Computed values

| crystal | symmetry | functional | result |
|---|---|---|---|
| orthorhombic La2Zn2Al | No. 65 | r²SCAN | principal component of the electric field gradient at the lanthanum site 15.6 ×10²¹ V/m²; (Vxx − Vyy)/Vzz at the La site 0.02; absolute value of the nuclear quadrupole coupling constant of lanthanum 77.7 MHz; highest ν_NQR(La) 16.7 MHz; principal component of the electric field gradient at the zinc site 5.31 ×10²¹ V/m²; (Vxx − Vyy)/Vzz at the Zn site 0.22 |
| hexagonal Nd3FeGaSe7 | No. 173 | r²SCAN | largest sphere-integrated spin magnetic moment (4f moments omitted) 3.39 Bohr magnetons; splitting between spin-up and spin-down bands averaged over the top 1 eV of filled states 0.023 eV; mean spin-splitting energy over the first 1 eV of the unoccupied bands 0.011 eV; energy by which the best altermagnetic configuration is favored over the best non-altermagnetic one -0.1 meV per magnetic atom |
| Li2Pt2Zn3Al | P-4m2 | r²SCAN | mean atomic volume 13.8 A^3/atom |
| tetragonal Ag15Nb2V3S20 | No. 111 | r²SCAN+SOC | r2SCAN Eg w/ SOC 0.88 eV |
| cryolite-type Na3CuF6 | - | r²SCAN | principal component of the electric field gradient at the copper site 0.37 ×10²¹ V/m²; (Vxx − Vyy)/Vzz at the Cu site 1; absolute value of the nuclear quadrupole coupling constant of copper 1.95 MHz; highest ν_NQR(Cu) 1.12 MHz |
| Sc6As2P3Se | C2/m | r²SCAN | plasma energy 3.36 eV; root-mean-square Fermi velocity 6.90 ×10⁵ m/s; ρλ 31.0 ×10⁻¹⁶ Ω m²; minimum plasma frequency 2.97 eV; highest plasma frequency ωp in any direction 3.63 eV; best-axis ρλ 27.1 ×10⁻¹⁶ Ω m² |
| tetragonal Ba2CaPd4Bi3 | No. 115 | r²SCAN+rVV10 | perceptual lightness L* 69; colour parameter a* 9; b* value -1; C* (CIELAB color) 9 |
| monoclinic AuIrSe4 | No. 10 | r²SCAN | electron DOS effective mass 1.3 m_0; effective density of states at the conduction band edge at 300 K 3.5e+19 cm⁻³; energy offset of the second conduction band from the first 0.85 eV; mh 0.66 m_0; hole DOS mass mdh 1.1 m_0; effective density of states at the valence band edge at 300 K 2.9e+19 cm⁻³ |